Relaxed structures from a DFT study of a single Ag adatom on Pt(111) under 3% of biaxial tension

They can include metastable forms and reference structures, such as a clean host or a free molecule. Learned potentials proposed many of the starting structures, and made any amorphous part.

A clean slab (Pt64, net moment 19.9 μB), relaxed in r2SCAN+rVV10 with the first 32 atoms held:
64
Lattice="11.4367 0 0 5.7183 9.9044 0 0 0 22.3" pbc="T T F"
Pt 1.43 0.825 2
Pt 4.289 0.825 2
Pt 7.148 0.825 2
Pt 10.007 0.825 2
Pt 2.859 3.301 2
Pt 5.718 3.301 2
Pt 8.578 3.301 2
Pt 11.437 3.301 2
Pt 4.289 5.778 2
Pt 7.148 5.778 2
Pt 10.007 5.778 2
Pt 12.866 5.778 2
Pt 5.718 8.254 2
Pt 8.578 8.254 2
Pt 11.437 8.254 2
Pt 14.296 8.254 2
Pt 2.859 1.651 4.266
Pt 5.718 1.651 4.266
Pt 8.578 1.651 4.266
Pt 11.437 1.651 4.266
Pt 4.289 4.127 4.266
Pt 7.148 4.127 4.266
Pt 10.007 4.127 4.266
Pt 12.866 4.127 4.266
Pt 5.718 6.603 4.266
Pt 8.578 6.603 4.266
Pt 11.437 6.603 4.266
Pt 14.296 6.603 4.266
Pt 7.148 9.079 4.266
Pt 10.007 9.079 4.266
Pt 12.866 9.079 4.266
Pt 15.725 9.079 4.266
Pt 0 0 6.411
Pt 2.859 0 6.411
Pt 5.718 0 6.411
Pt 8.578 0 6.411
Pt 1.43 2.476 6.411
Pt 4.289 2.476 6.411
Pt 7.148 2.476 6.411
Pt 10.007 2.476 6.411
Pt 2.859 4.952 6.411
Pt 5.718 4.952 6.411
Pt 8.578 4.952 6.411
Pt 11.437 4.952 6.411
Pt 4.289 7.428 6.411
Pt 7.148 7.428 6.411
Pt 10.007 7.428 6.411
Pt 12.866 7.428 6.411
Pt 1.43 0.825 8.613
Pt 4.289 0.825 8.613
Pt 7.148 0.825 8.613
Pt 10.007 0.825 8.613
Pt 2.859 3.301 8.613
Pt 5.718 3.301 8.613
Pt 8.578 3.301 8.613
Pt 11.437 3.301 8.613
Pt 4.289 5.778 8.613
Pt 7.148 5.778 8.613
Pt 10.007 5.778 8.613
Pt 12.866 5.778 8.613
Pt 5.718 8.254 8.613
Pt 8.578 8.254 8.613
Pt 11.437 8.254 8.613
Pt 14.296 8.254 8.613

A clean slab (Pt64), relaxed in PBEsol with the first 32 atoms held:
64
Lattice="11.4154 0 0 5.7077 9.886 0 0 0 22.2585" pbc="T T F"
Pt 1.427 0.824 1.996
Pt 4.281 0.824 1.996
Pt 7.135 0.824 1.996
Pt 9.989 0.824 1.996
Pt 2.854 3.295 1.996
Pt 5.708 3.295 1.996
Pt 8.562 3.295 1.996
Pt 11.415 3.295 1.996
Pt 4.281 5.767 1.996
Pt 7.135 5.767 1.996
Pt 9.989 5.767 1.996
Pt 12.842 5.767 1.996
Pt 5.708 8.238 1.996
Pt 8.562 8.238 1.996
Pt 11.415 8.238 1.996
Pt 14.269 8.238 1.996
Pt 2.854 1.648 4.259
Pt 5.708 1.648 4.259
Pt 8.562 1.648 4.259
Pt 11.415 1.648 4.259
Pt 4.281 4.119 4.259
Pt 7.135 4.119 4.259
Pt 9.989 4.119 4.259
Pt 12.842 4.119 4.259
Pt 5.708 6.591 4.259
Pt 8.562 6.591 4.259
Pt 11.415 6.591 4.259
Pt 14.269 6.591 4.259
Pt 7.135 9.062 4.259
Pt 9.989 9.062 4.259
Pt 12.842 9.062 4.259
Pt 15.696 9.062 4.259
Pt 0 0 6.399
Pt 2.854 0 6.399
Pt 5.708 0 6.399
Pt 8.561 0 6.399
Pt 1.427 2.472 6.399
Pt 4.281 2.472 6.399
Pt 7.135 2.472 6.399
Pt 9.989 2.472 6.399
Pt 2.854 4.943 6.399
Pt 5.708 4.943 6.399
Pt 8.562 4.943 6.399
Pt 11.415 4.943 6.399
Pt 4.281 7.415 6.399
Pt 7.135 7.415 6.399
Pt 9.989 7.415 6.399
Pt 12.842 7.415 6.399
Pt 1.427 0.824 8.584
Pt 4.281 0.824 8.584
Pt 7.135 0.824 8.584
Pt 9.989 0.824 8.584
Pt 2.854 3.295 8.584
Pt 5.708 3.295 8.584
Pt 8.562 3.295 8.584
Pt 11.415 3.295 8.584
Pt 4.281 5.767 8.584
Pt 7.135 5.767 8.584
Pt 9.989 5.767 8.584
Pt 12.842 5.767 8.584
Pt 5.708 8.238 8.584
Pt 8.562 8.238 8.584
Pt 11.415 8.238 8.584
Pt 14.269 8.238 8.584

A clean slab (Pt64), relaxed in RPBE with the first 32 atoms held:
64
Lattice="11.6327 0 0 5.8163 10.0742 0 0 0 22.6822" pbc="T T F"
Pt 1.454 0.84 2.034
Pt 4.362 0.84 2.034
Pt 7.27 0.84 2.034
Pt 10.179 0.84 2.034
Pt 2.908 3.358 2.034
Pt 5.816 3.358 2.034
Pt 8.725 3.358 2.034
Pt 11.633 3.358 2.034
Pt 4.362 5.877 2.034
Pt 7.27 5.877 2.034
Pt 10.179 5.877 2.034
Pt 13.087 5.877 2.034
Pt 5.816 8.395 2.034
Pt 8.725 8.395 2.034
Pt 11.633 8.395 2.034
Pt 14.541 8.395 2.034
Pt 2.908 1.679 4.34
Pt 5.816 1.679 4.34
Pt 8.725 1.679 4.34
Pt 11.633 1.679 4.34
Pt 4.362 4.198 4.34
Pt 7.27 4.198 4.34
Pt 10.179 4.198 4.34
Pt 13.087 4.198 4.34
Pt 5.816 6.716 4.34
Pt 8.725 6.716 4.34
Pt 11.633 6.716 4.34
Pt 14.541 6.716 4.34
Pt 7.27 9.235 4.34
Pt 10.179 9.235 4.34
Pt 13.087 9.235 4.34
Pt 15.995 9.235 4.34
Pt 0 0 6.514
Pt 2.908 0 6.514
Pt 5.816 0 6.514
Pt 8.725 0 6.514
Pt 1.454 2.519 6.514
Pt 4.362 2.519 6.514
Pt 7.27 2.519 6.514
Pt 10.179 2.519 6.514
Pt 2.908 5.037 6.514
Pt 5.816 5.037 6.514
Pt 8.725 5.037 6.514
Pt 11.633 5.037 6.514
Pt 4.362 7.556 6.514
Pt 7.27 7.556 6.514
Pt 10.179 7.556 6.514
Pt 13.087 7.556 6.514
Pt 1.454 0.84 8.743
Pt 4.362 0.84 8.743
Pt 7.27 0.84 8.743
Pt 10.179 0.84 8.743
Pt 2.908 3.358 8.743
Pt 5.816 3.358 8.743
Pt 8.725 3.358 8.743
Pt 11.633 3.358 8.743
Pt 4.362 5.877 8.743
Pt 7.27 5.877 8.743
Pt 10.179 5.877 8.743
Pt 13.087 5.877 8.743
Pt 5.816 8.395 8.743
Pt 8.725 8.395 8.743
Pt 11.633 8.395 8.743
Pt 14.541 8.395 8.743
